## F9 Ir2 Ni1 (P321, No. 150), (011̄2)-oriented surface, top layer IrF₃, then F
r²SCAN results
surface energy: 0.56 J/m²

## Co1 Rh2 Sn1 (I4/mmm, No. 139), (112)-oriented surface, top layer Co1 Rh2 Sn1, then Co1 Rh2 Sn1
r²SCAN results
surface energy: 1.53 J/m²

## monoclinic zinc diphosphide, Se-on-P substitution, site 4e at 0.38 0.57 0.72
r2SCAN with HSE06 band edges results
transition level above valence band (+1/0): 0.65 eV
transition level below conduction band (+1/0): 0.80 eV
transition level above valence band (0/-1): 1.04 eV
transition level below conduction band (0/-1): 0.40 eV

## rubidium chromate (Rb₂CrO₄) (Pnma, No. 62), (100)-oriented surface, top layer Rb, then O
r²SCAN results
outer atoms move out from slab middle (Rb): -0.29 Å

## YSc3O6 (P21/m), O vacancy, site 2e at 0.47 0.25 0.1
r2SCAN with HSE06 band edges results
remark: further charges may be stable
unpaired electrons (charge +2): 0.00
unpaired electrons (charge +1): 1
unpaired electrons (charge 0): 0.00

## C14 HfAl₂, (101̄1)-oriented surface, top layer 2 Al, then Al
r²SCAN results
work function: 4.41 eV

## Cu2 O2 S2 Sr2 Zn1 (I4/mmm, No. 139), (103)-oriented surface, top layer a half layer of ZnO, then Sr
r²SCAN results
outer atoms move out from slab middle (O): 0.01 Å
outer atoms move out from slab middle (Zn): -0.15 Å

## Pd13Ge2 (P-1), (11-2) surface, ending in Pd13Ge2 over Pd13Ge2
r²SCAN results
surface energy: 1.37 J/m²

## Cr4 Ga1 Ni1 Se8 (F4̄3m, No. 216), (111)-oriented surface, top layer a half layer of Cr, then Ni
r²SCAN results
work function: 5.15 eV

## As1 Ge2 Te4 (C2/m, No. 12), (201̄)-oriented surface, top layer Te, then Ge
r2SCAN+rVV10 results
outer atoms move out from slab middle (Te): 0.01 Å

## Mn7 N2 Zn1 (P4/mmm, No. 123), (101)-oriented surface, top layer a half layer of MnZn, then Mn₂N
r²SCAN results
work function: 4.09 eV

## lithium hexafluoroarsenate (LiAsF₆) (R3̄, No. 148), Ge-on-As substitution
r2SCAN with HSE06 band edges results
remark: further charges may be stable
emission width at 300 K (electron capture at charge 0): 0.89 eV

## diamond cubic silicon, C-Sb pair (C_Si–Sb_Si)
r²SCAN results
transition level above valence band (+1/0): 0.67 eV
transition level above valence band (0/-1): 0.84 eV

## titanium pyroarsenate (TiAs₂O₇) (C2/c, No. 15), As self-interstitial, in the growth that favours it most
r2SCAN with HSE06 band edges results
remark: further charges may be stable
formation energy with Fermi level in mid gap: 1.40 eV

## Ge5 Ir4 (P4̄c2, No. 116), (001)-oriented surface, top layer a half layer of IrGe₂, then Ir
r²SCAN results
tensile surface stress averaged over directions: -0.8 N/m

## Hf5 Si3 (P6₃/mcm, No. 193), (101̄0)-oriented surface, top layer HfSi, then Hf
r²SCAN results
work function: 3.73 eV

## HfZr3C4 (Pm-3m), (110) surface, ending in half a plane of Zr2C2 over HfZrC2
r²SCAN results
outer atoms move out from slab middle (Zr): -0.18 Å
outer atoms move out from slab middle (C): -0.20 Å

## copper diselenite (CuSe₂O₅) (C2/c, No. 15), (110)-oriented surface, top layer O, then Se and 2 O
r2SCAN+rVV10 results
surface energy: 0.35 J/m²

## zinc-blende boron arsenide (F4̄3m, No. 216), migration of the H interstitial, 1+ charge state
HSE results
migration barrier (in all three dimensions): 0.73 eV

## Ti₃Al₀.₇₅Si₀.₂₅C₂ (P6₃/mmc, No. 194), random substitutional alloy
r²SCAN results
energy of formation: -0.90 eV per atom

## MgHg2S3 (Cmc21), (010) surface, ending in S over MgHg2S2
r2SCAN+rVV10 results
outer atoms move out from slab middle (S): 0.15 Å

## O6 Sb1 Sc1 Ti1 (P3̄1c, No. 163), (112̄0)-oriented surface, top layer 2 O, then O
r²SCAN results
tensile surface stress averaged over directions: 1.2 N/m

## gallium(II) selenide (GaSe) (P6̄m2, No. 187)
r2SCAN+rVV10 results
nearest neighbours (Ga–Ga): 2.43 Å
nearest neighbours (Ga–Se): 2.46 Å

## Co2 Ge3 Y3 (Cmcm, No. 63), (010)-oriented surface, top layer 2 Y, then 2 Ge
r²SCAN results
surface energy: 0.99 J/m²